First-principles data

Q: What does WC give for monoclinic Li2MnO3 (remark: doubtful)?
A: The mean electron mass is 3.49 electron masses.

Q: What does PBE give for MgCdZn2Te4 (Cm) (+2.25% (001) biaxial strain, out-of-plane dimension fixed)?
A: The mean electron mass is 0.08 electron masses.

Task: estimate the PBEsol result for Cd2Zn2S3Se (P3m1).
Answer: mean electron mass 0.11 electron masses

Q: What does vdW-DF-C09 give for MgCdZnO3 (P21) (-3% biaxial strain in the (001) plane)?
A: The mean electron mass is 0.20 electron masses.

Task: estimate the PBEsol result for NbVO5 (Cm) ((001) in-plane biaxial strain of +1.6%).
Answer: mean electron mass 1.04 electron masses

Task: estimate the r2SCAN result for InP.
Answer: mean electron mass 0.07 electron masses
Experiment gives it an electron mass of 0.08 m_e (300 K).

Task: estimate the PBEsol result for PbAl2S4 (Cccm) ((001) in-plane biaxial strain of -2%).
Answer: mean electron mass 0.47 electron masses

Task: estimate the PBE+D3(BJ) result for GeSiC2 (P-6m2) (-1% uniaxial strain along [0001]).
Answer: mean electron mass 0.38 electron masses

Q: What does GLLB-SC give for Ga2Al3Sb5 (Cm) (-3% biaxial strain in the (001) plane)?
A: The mean electron mass is 0.16 electron masses.

Q: What does SCAN give for PbGeSi2O8 (P3m1)?
A: The mean electron mass is 0.61 electron masses.

Q: What does PBE give for Pb2HfTiS6 (Pmm2) (external pressure of 6 GPa) (remark: doubtful)?
A: The mean electron mass is 0.40 electron masses.

Q: What does LDA give for Mg2ZnO3 (P-3m1)?
A: The mean electron mass is 0.30 electron masses.